GGA-PBEsol run on Rb3LaCl6 in C2/m (remark: without LO-TO splitting) finished: highest Γ-point phonon frequency = 250 1/cm
optB88-vdW run on Cs₂Rb₂AuIBr₂ in No. 65 (remark: doubtful: it includes the strain energy of another functional's geometry) finished: ΔE_mix vs. Cmmm Cs₂Rb₂AuBr₃ and Cmmm Cs₂Rb₂AuI₃ = 10.09 meV atom⁻¹
HSE12 run on BeMg₃TeS₃ in No. 160 (remark: without LO-TO splitting) finished: highest Γ-point phonon frequency = 485 1/cm
GGA-PBEsol run on Zn₂HgSbI₃ in No. 6 finished: formation enthalpy = -0.4 eV per atom